Simulation summary

Task: estimate the r2SCAN+rVV10 result for orthorhombic NiSi2S5 (Pmma).
Answer: magnetic moment 0.00 μB/atom

Q: What does r2SCAN give for NiAs-type chromium(II) telluride?
A: The magnetic moment is 2.00 μB/atom.
Measurements on it find a saturation moment per atom of 1.25 μB (0 K).